Relaxed structures from a DFT study of O on P's site at the In core of the Lomer edge dislocation in InP (F-43m)

They can include metastable forms and reference structures, such as a clean host or a free molecule. Learned potentials proposed many of the starting structures, and made any amorphous part.

The defect in the dipole's cell (In280OP279, charge +1), relaxed in r2SCAN:
560
Lattice="20.6708 -20.9767 -2.0937 20.6722 20.9767 2.0832 0 0 16.707" pbc="T T T"
In 20.704 -18.776 -0.006
P 22.86 -17.271 -0.007
P 18.73 -17.222 -0.006
In 21.262 -12.777 -0.006
In 25.395 -12.806 -0.007
In 17.209 -12.649 -0.005
In 13.136 -12.449 -0.004
P 27.553 -11.35 -0.007
P 23.347 -11.265 -0.006
P 19.283 -11.204 -0.005
P 11.026 -11.096 -0.002
P 15.234 -11.099 -0.004
In 8.961 -6.916 0
In 13.099 -6.914 -0.003
In 17.191 -6.831 -0.004
In 21.202 -6.741 -0.005
In 25.357 -6.737 -0.007
In 29.58 -6.653 -0.008
In 33.798 -6.651 -0.007
P 11.027 -5.532 -0.002
P 6.939 -5.437 -0.001
P 15.115 -5.43 -0.003
P 19.128 -5.226 -0.005
P 23.239 -5.225 -0.005
P 27.416 -5.175 -0.007
P 35.968 -5.176 -0.009
P 31.692 -5.06 -0.008
In 9.654 -1.225 -0.004
In 12.394 -1.222 -0.004
In 5.713 -0.866 -0.01
In 1.57 -0.78 -0.005
In 16.323 -0.845 -0.005
In 20.478 -0.767 -0.005
In 38.715 -0.763 -0.022
In 24.689 -0.735 -0.007
In 28.969 -0.646 -0.008
In 34.419 -0.646 -0.01
In 21.517 14.232 2.049
P 20.233 -20.223 2.087
In 23.124 -15.79 2.08
In 19.004 -15.749 2.081
P 21.111 -14.256 2.081
P 25.279 -14.316 2.081
P 17.118 -14.087 2.082
In 19.297 -9.756 2.084
In 23.363 -9.762 2.082
In 27.546 -9.799 2.081
In 11.03 -9.691 2.086
In 15.222 -9.694 2.084
P 8.928 -8.324 2.086
P 13.127 -8.321 2.085
P 17.274 -8.253 2.084
P 25.451 -8.257 2.081
P 21.315 -8.22 2.083
P 29.62 -8.207 2.081
In 11.028 -4.123 2.087
In 7.072 -4.019 2.087
In 14.983 -4.012 2.086
In 18.9 -3.763 2.084
In 23.018 -3.738 2.083
In 27.263 -3.661 2.082
In 36.122 -3.663 2.08
In 31.691 -3.508 2.08
P 9.075 -2.576 2.086
P 12.976 -2.569 2.087
P 5.252 -2.293 2.087
P 16.793 -2.275 2.085
P 20.884 -2.218 2.084
P 25.049 -2.204 2.083
P 38.347 -2.224 2.079
P 29.365 -2.112 2.082
P 34.022 -2.114 2.08
In 8.494 1.996 2.086
In 13.544 2.015 2.081
In 4.211 2.17 2.087
In 17.835 2.185 2.081
In 22.014 2.217 2.08
In 37.29 2.23 2.078
In 26.107 2.257 2.08
In 29.91 2.773 2.075
In 33.464 2.761 2.079
P 11.02 3.204 2.084
P 6.456 3.606 2.086
P 15.593 3.624 2.077
P 19.857 3.724 2.081
P 23.988 3.774 2.08
P 27.801 4.09 2.07
P 35.583 4.055 2.078
P 31.692 4.479 2.077
In 8.941 8.008 2.086
In 13.097 8.008 2.085
In 17.316 8.178 2.083
In 21.452 8.204 2.085
In 25.509 8.335 2.08
In 29.588 8.533 2.082
P 11.021 9.605 2.086
P 15.159 9.63 2.085
P 19.369 9.719 2.086
P 23.429 9.777 2.085
P 27.485 9.88 2.083
In 25.538 14.142 2.085
In 17.349 14.238 2.086
P 19.478 15.736 2.076
P 23.59 15.734 2.077
In 20.705 -18.766 4.171
P 22.861 -17.264 4.171
P 18.729 -17.215 4.171
In 21.262 -12.777 4.17
In 25.395 -12.806 4.169
In 17.209 -12.65 4.171
In 13.136 -12.451 4.172
P 27.553 -11.35 4.169
P 23.347 -11.265 4.17
P 19.283 -11.205 4.171
P 11.027 -11.097 4.173
P 15.234 -11.099 4.172
In 8.961 -6.916 4.173
In 13.099 -6.915 4.173
In 17.191 -6.831 4.173
In 21.202 -6.742 4.171
In 25.357 -6.737 4.17
In 29.58 -6.653 4.169
In 33.798 -6.651 4.167
P 11.027 -5.532 4.174
P 6.939 -5.437 4.173
P 15.115 -5.43 4.173
P 19.128 -5.227 4.172
P 23.239 -5.225 4.171
P 27.416 -5.175 4.169
P 35.968 -5.176 4.168
P 31.692 -5.06 4.168
In 9.655 -1.223 4.174
In 12.396 -1.216 4.176
In 5.713 -0.866 4.184
In 1.57 -0.78 4.18
In 16.323 -0.842 4.173
In 20.479 -0.763 4.172
In 38.714 -0.763 4.178
In 24.689 -0.73 4.171
In 28.969 -0.641 4.17
In 34.416 -0.643 4.169
P 7.925 0.606 4.178
P 14.114 0.628 4.174
P 3.751 0.725 4.18
P 18.294 0.744 4.172
P 22.487 0.775 4.171
P 26.702 0.837 4.171
P 36.7 0.807 4.173
P 30.567 1.39 4.169
P 32.802 1.382 4.169
In 11.019 4.8 4.173
In 6.652 5.1 4.174
In 15.391 5.106 4.172
In 19.59 5.194 4.171
In 23.714 5.236 4.171
In 27.695 5.512 4.169
In 35.693 5.499 4.164
In 31.694 5.83 4.168
P 8.919 6.44 4.174
P 13.123 6.443 4.173
P 17.436 6.671 4.172
P 21.604 6.729 4.171
P 25.595 6.902 4.17
P 29.588 7.139 4.169
P 33.803 7.132 4.167
In 11.018 11.168 4.174
In 15.16 11.179 4.173
In 19.351 11.225 4.172
In 23.421 11.229 4.17
In 27.506 11.284 4.17
P 17.26 12.719 4.173
P 25.449 12.721 4.17
P 13.09 12.771 4.173
P 21.403 12.764 4.171
In 19.707 17.223 4.172
In 23.817 17.203 4.171
P 21.834 18.744 4.171
P 20.234 -20.212 6.261
In 23.124 -15.786 6.259
In 19.001 -15.744 6.26
P 21.11 -14.253 6.26
P 25.281 -14.314 6.259
P 17.115 -14.083 6.261
In 19.296 -9.757 6.26
In 23.363 -9.762 6.258
In 27.548 -9.8 6.257
In 11.027 -9.692 6.26
In 15.22 -9.694 6.261
P 8.926 -8.323 6.261
P 13.124 -8.322 6.261
P 17.273 -8.254 6.261
P 25.452 -8.258 6.258
P 21.315 -8.221 6.259
P 29.622 -8.208 6.257
In 11.022 -4.125 6.263
In 7.067 -4.018 6.259
In 14.981 -4.013 6.262
In 18.899 -3.764 6.26
In 23.018 -3.739 6.259
In 27.265 -3.662 6.258
In 36.126 -3.663 6.255
In 31.694 -3.51 6.257
P 9.07 -2.575 6.262
P 12.972 -2.574 6.263
P 5.233 -2.309 6.278
P 16.791 -2.276 6.26
P 20.884 -2.219 6.259
P 25.049 -2.205 6.258
P 38.367 -2.247 6.275
P 29.367 -2.113 6.257
P 34.026 -2.115 6.257
In 8.502 2.003 6.263
In 13.546 2.016 6.265
In 4.213 2.179 6.264
In 17.835 2.186 6.262
In 22.014 2.218 6.262
In 37.285 2.248 6.254
In 26.106 2.257 6.261
In 29.909 2.773 6.262
In 33.464 2.763 6.258
P 11.023 3.208 6.263
P 6.459 3.609 6.264
P 15.594 3.626 6.268
P 19.857 3.725 6.263
P 23.987 3.774 6.262
P 27.8 4.091 6.268
P 35.576 4.067 6.256
P 31.69 4.481 6.26
In 8.942 8.007 6.262
In 13.096 8.008 6.261
In 17.316 8.178 6.261
In 21.452 8.203 6.258
In 25.509 8.335 6.259
In 29.589 8.533 6.256
P 11.021 9.605 6.262
P 15.159 9.63 6.261
P 19.369 9.718 6.258
P 23.429 9.777 6.255
P 27.485 9.88 6.257
In 25.538 14.142 6.255
In 17.349 14.238 6.26
In 21.517 14.232 6.293
P 19.478 15.736 6.269
P 23.59 15.734 6.265
In 20.705 -18.761 8.348
P 22.862 -17.262 8.348
P 18.728 -17.212 8.349
In 21.262 -12.775 8.348
In 25.398 -12.804 8.347
P 23.348 -11.264 8.347
P 27.559 -11.349 8.346
P 19.281 -11.204 8.349
In 17.189 -6.832 8.349
In 21.202 -6.742 8.348
In 25.359 -6.738 8.347
In 29.586 -6.654 8.346
In 33.806 -6.655 8.344
P 15.111 -5.433 8.35
P 19.127 -5.228 8.348
P 23.24 -5.226 8.347
P 27.419 -5.177 8.346
P 35.972 -5.175 8.346
P 31.698 -5.062 8.346
In 9.656 -1.224 8.35
In 5.723 -0.854 8.349
In 16.323 -0.845 8.349
In 20.479 -0.767 8.348
In 24.689 -0.735 8.347
In 38.708 -0.737 8.342
In 28.969 -0.645 8.346
In 34.418 -0.643 8.345
P 18.294 0.74 8.348
P 22.487 0.769 8.347
P 26.702 0.832 8.347
P 36.692 0.822 8.343
P 30.572 1.383 8.346
P 32.805 1.38 8.346
In 35.687 5.505 8.345
In 31.685 5.836 8.348
P 21.607 6.732 8.347
P 33.795 7.137 8.347
In 11.02 11.167 8.349
In 15.163 11.182 8.345
In 19.346 11.214 8.342
In 23.425 11.219 8.336
In 27.504 11.288 8.339
P 17.263 12.72 8.349
P 25.444 12.722 8.343
P 13.093 12.771 8.349
In 17.205 -12.647 8.35
In 13.126 -12.444 8.352
P 11.013 -11.091 8.352
P 15.228 -11.097 8.35
In 8.953 -6.921 8.352
In 13.094 -6.916 8.351
P 11.02 -5.536 8.352
P 6.936 -5.433 8.351
In 12.395 -1.222 8.352
In 1.573 -0.764 8.356
P 7.932 0.612 8.351
P 14.112 0.622 8.351
P 3.756 0.732 8.353
In 11.023 4.804 8.352
In 6.655 5.103 8.352
In 15.404 5.121 8.359
In 19.592 5.197 8.352
In 23.717 5.237 8.351
In 27.677 5.533 8.358
P 8.923 6.443 8.352
P 13.13 6.448 8.352
P 17.454 6.697 8.368
P 25.573 6.933 8.371
P 29.58 7.148 8.351
P 21.4 12.742 8.424
In 19.731 17.189 8.376
In 23.791 17.173 8.369
P 21.833 18.741 8.361
P 20.234 -20.212 10.436
In 23.124 -15.786 10.437
In 19.002 -15.744 10.438
P 21.111 -14.253 10.437
P 25.282 -14.314 10.435
P 17.115 -14.083 10.438
In 19.292 -9.756 10.438
In 23.366 -9.761 10.436
In 27.559 -9.799 10.435
In 10.991 -9.684 10.44
In 15.206 -9.692 10.438
P 8.87 -8.327 10.44
P 13.102 -8.325 10.438
P 17.264 -8.256 10.438
P 25.459 -8.259 10.435
P 21.314 -8.222 10.436
P 29.642 -8.21 10.434
In 11.025 -4.126 10.439
In 7.07 -4.017 10.44
In 14.983 -4.014 10.438
In 18.9 -3.765 10.436
In 23.018 -3.74 10.435
In 27.265 -3.664 10.434
In 36.124 -3.659 10.433
In 31.694 -3.51 10.434
P 9.074 -2.576 10.438
P 12.973 -2.575 10.44
P 5.256 -2.288 10.441
P 16.792 -2.277 10.437
P 20.884 -2.221 10.436
P 25.05 -2.207 10.435
P 38.342 -2.209 10.432
P 29.367 -2.115 10.434
P 34.024 -2.114 10.433
In 8.502 2.004 10.44
In 13.544 2.012 10.438
In 4.215 2.181 10.441
In 17.836 2.181 10.437
In 22.015 2.211 10.436
In 37.285 2.248 10.432
In 26.106 2.252 10.436
In 29.911 2.769 10.434
In 33.465 2.763 10.434
P 11.023 3.207 10.439
P 6.46 3.61 10.44
P 15.593 3.618 10.439
P 19.859 3.719 10.436
P 23.987 3.768 10.436
P 27.802 4.083 10.436
P 35.576 4.067 10.434
P 31.69 4.479 10.435
In 8.948 8.009 10.44
In 13.108 8.011 10.441
In 21.458 8.195 10.434
In 29.573 8.541 10.439
P 11.032 9.607 10.439
P 15.177 9.639 10.438
P 27.467 9.895 10.436
In 25.538 14.15 10.423
In 17.35 14.245 10.431
In 17.344 8.21 10.464
In 25.474 8.378 10.464
P 19.422 9.772 10.467
P 23.376 9.843 10.47
P 19.511 15.683 10.496
P 23.552 15.688 10.485
In 21.511 14.114 10.599
In 20.705 -18.766 12.526
P 22.861 -17.264 12.524
P 18.73 -17.215 12.526
In 21.261 -12.776 12.526
In 25.397 -12.805 12.524
In 17.205 -12.648 12.527
In 13.127 -12.445 12.526
P 23.348 -11.265 12.524
P 27.559 -11.35 12.523
P 19.281 -11.204 12.526
P 11.014 -11.091 12.526
P 15.228 -11.097 12.526
In 8.952 -6.921 12.528
In 13.094 -6.916 12.526
In 17.189 -6.832 12.526
In 21.202 -6.742 12.524
In 25.359 -6.738 12.523
In 29.586 -6.654 12.522
In 33.806 -6.655 12.522
P 11.019 -5.537 12.526
P 6.935 -5.433 12.528
P 15.111 -5.433 12.526
P 19.127 -5.228 12.525
P 23.24 -5.227 12.524
P 27.419 -5.177 12.522
P 35.973 -5.175 12.519
P 31.698 -5.063 12.521
In 9.656 -1.224 12.527
In 12.395 -1.222 12.528
In 5.723 -0.854 12.532
In 1.573 -0.764 12.527
In 16.323 -0.845 12.526
In 20.479 -0.768 12.525
In 24.689 -0.736 12.524
In 38.708 -0.737 12.522
In 28.97 -0.646 12.523
In 34.418 -0.643 12.522
P 7.932 0.611 12.529
P 14.112 0.621 12.526
P 3.756 0.732 12.529
P 18.295 0.738 12.525
P 22.487 0.768 12.524
P 26.702 0.83 12.524
P 36.692 0.822 12.522
P 30.572 1.383 12.522
P 32.805 1.38 12.522
In 11.022 4.802 12.528
In 6.655 5.103 12.529
In 15.397 5.11 12.526
In 19.598 5.188 12.525
In 23.713 5.229 12.524
In 27.687 5.521 12.523
In 35.689 5.505 12.522
In 31.688 5.834 12.522
P 8.924 6.443 12.528
P 13.13 6.445 12.527
P 17.45 6.676 12.526
P 21.607 6.729 12.525
P 25.581 6.911 12.524
P 29.581 7.145 12.523
P 33.797 7.136 12.522
In 11.05 11.168 12.527
In 15.228 11.176 12.527
In 19.522 11.328 12.525
In 27.426 11.292 12.524
In 23.25 11.351 12.524
P 17.364 12.739 12.526
O 21.423 12.736 12.525
P 13.142 12.767 12.527
P 25.348 12.752 12.523
In 23.826 17.21 12.524
In 19.704 17.253 12.526
P 21.842 18.752 12.525
In 21.511 14.114 14.45
P 20.233 -20.224 14.609
In 23.124 -15.789 14.614
In 19.002 -15.748 14.615
P 21.11 -14.255 14.614
P 25.28 -14.315 14.612
P 17.116 -14.086 14.615
In 19.296 -9.756 14.614
In 23.363 -9.761 14.612
In 27.548 -9.799 14.612
In 11.027 -9.691 14.617
In 15.22 -9.693 14.615
P 8.926 -8.322 14.618
P 13.124 -8.321 14.615
P 17.273 -8.253 14.615
P 25.453 -8.257 14.612
P 21.315 -8.22 14.613
P 29.622 -8.207 14.611
In 11.021 -4.127 14.615
In 7.066 -4.018 14.62
In 14.981 -4.015 14.614
In 18.899 -3.765 14.613
In 23.018 -3.74 14.612
In 27.265 -3.664 14.611
In 36.127 -3.664 14.61
In 31.695 -3.511 14.61
P 9.07 -2.576 14.614
P 12.971 -2.576 14.615
P 5.232 -2.31 14.603
P 16.79 -2.278 14.614
P 20.883 -2.221 14.613
P 25.049 -2.207 14.612
P 38.367 -2.247 14.589
P 29.367 -2.115 14.611
P 34.027 -2.117 14.608
In 8.502 2.002 14.618
In 13.544 2.012 14.615
In 4.213 2.179 14.618
In 17.836 2.181 14.613
In 22.015 2.211 14.613
In 37.286 2.247 14.61
In 26.106 2.252 14.611
In 29.912 2.768 14.61
In 33.465 2.762 14.61
P 11.023 3.207 14.616
P 6.46 3.608 14.617
P 15.593 3.618 14.613
P 19.859 3.719 14.614
P 23.987 3.768 14.613
P 27.802 4.083 14.609
P 35.577 4.066 14.611
P 31.69 4.478 14.61
In 8.948 8.009 14.616
In 13.108 8.011 14.613
In 17.344 8.21 14.588
In 21.458 8.195 14.616
In 25.474 8.378 14.583
In 29.573 8.541 14.607
P 11.032 9.607 14.616
P 15.177 9.638 14.615
P 19.422 9.772 14.584
P 23.376 9.843 14.578
P 27.467 9.895 14.612
In 25.538 14.15 14.623
In 17.35 14.245 14.621
P 19.512 15.683 14.556
P 23.551 15.688 14.563
P 21.4 12.743 16.626
P 7.924 0.605 16.701
P 14.112 0.621 16.702
P 3.751 0.725 16.703
P 18.294 0.739 16.702
P 22.487 0.769 16.702
P 26.702 0.831 16.7
P 36.702 0.805 16.691
P 30.573 1.382 16.698
P 32.806 1.378 16.697
In 11.023 4.802 16.704
In 6.654 5.101 16.706
In 15.404 5.121 16.694
In 19.592 5.196 16.698
In 23.717 5.237 16.698
In 27.677 5.533 16.688
In 35.689 5.502 16.701
In 31.686 5.835 16.696
P 8.922 6.442 16.704
P 13.13 6.447 16.701
P 17.453 6.696 16.684
P 21.607 6.732 16.702
P 25.574 6.932 16.676
P 29.58 7.148 16.695
P 33.797 7.135 16.697
In 11.02 11.167 16.705
In 15.163 11.182 16.708
In 19.346 11.214 16.709
In 23.424 11.22 16.711
In 27.503 11.289 16.708
P 17.263 12.72 16.703
P 25.444 12.722 16.703
P 13.093 12.771 16.705
In 19.731 17.189 16.676
In 23.791 17.173 16.68
P 21.833 18.74 16.689
